Calculated properties

Within PBEsol, magnesium orthostannate (Pbam) is found to have a formation energy per atom of -2.35 eV per atom. Within PBEsol, ordered Ba₀.₅Ca₀.₅Si₂ (P2/m) (uniaxial [010] strain of +1%) is found to have a DOS within ~0.2 eV of EF of 0.204 states/eV per atom.